| compound | symmetry | case | functional | result |
|---|---|---|---|---|
| CeCdZr3N6 | Cmc21 | - | DFT-r2SCAN | volume 13.1 Å³ per atom |
| W3MoC4 | Fmm2 | - | DFT-r2SCAN | crystal density 13.89 g/cm^3; formation energy with respect to competing phases 1 meV per atom; cohesive energy (E_coh) 7.67 eV per atom; D(EF) 0.15 per eV per atom |
| Bi2BeV2O9 | Cmc21 | - | DFT-HSE06 | calculated direct band gap 2.23 eV; calculated band-gap energy (incl. SOC) 2.05 eV |
| K4TiSiAs4 | I222 | gap: HSE06, wavelength: 589, thickness: 500 | DFT-r2SCAN | calculated Kane energy EP of the lowest direct interband transition 0.02 eV |
| Ir8Ge7B (012) surface | Pm | - | PET-MAD | ΔE_ads of undissociated H2O (relaxed and computed with an ML potential) -0.44 eV |
| TlLaO3 | P63cm | - | DFT-r2SCAN | formation energy from the elements -2.29 eV per atom |
| Ba2CdZnTe4 | I-42m | - | r2SCAN+rVV10 | magnetic moment per atom 0.00 μB per atom |
| Ni2RuRe3O11F (010) surface | Amm2 | - | RPBE | RPBE Ead(H2O) -0.91 eV |